Computed values

crystal  system  theory  remark  out-of-plane potential difference (top minus bottom, in vacuum) [mV]
bilayer of GaSe-type GaInS2 (S-Ga-In-S from the bottom) on ZrS2 in AbC BccB stacking  sites lettered from the bottom, anions in capitals, strained to a common lattice  HSE06-D3(BJ) on r²SCAN+rVV10 geometries  not checked against measurements  -443.1
bilayer of GaSe-type Ga2SSe (S-Ga-Ga-Se from the bottom) on SnS2 in AbC CbbC stacking  sites lettered from the bottom, anions in capitals, strained to a common lattice  HSE06-D3(BJ) on r²SCAN+rVV10 geometries  not checked against measurements  225.4